amorphous SiO2 surface bearing 4.1 OH groups per nm², reaction [C2H3O2]* + Ru(acac)3 → acac* + [C2H3O2]Ru(acac)2 (Ru(acac)3 = tris(acetylacetonato)ruthenium) at a full inhibitor layer of acetic acid (bound by AcOH + OH* → C2H3O2* + H2O; 3.4 per nm²), less one molecule per cell,, cell footprint 1.45 nm², gas pressure set to 10 Pa / transition-state theory on r²SCAN+rVV10 (remark: not checked against measurements; crowded by its periodic images; one patch of a glass that a learned potential made; the slab has a lower form; with estimated vibrations) / log k (base 10, k in s⁻¹) for the surface reaction from the adsorbed state at 250 °C: -10.7
clean (100) surface of Si0.5Ge0.5 with p(2×2) ordering of buckled dimers, reaction Si3H8 → Si2H5* + SiH3*, cell footprint 1.22 nm², gas pressure set to 10 Pa / transition-state theory on rev-vdW-DF2//r²SCAN+rVV10 (remark: this method missed its lab check on sticking probabilities; a lower path may exist; one random arrangement of the alloy; with estimated vibrations) / log k (base 10, k in s⁻¹) for the surface reaction from the adsorbed state at 250 °C: 5.8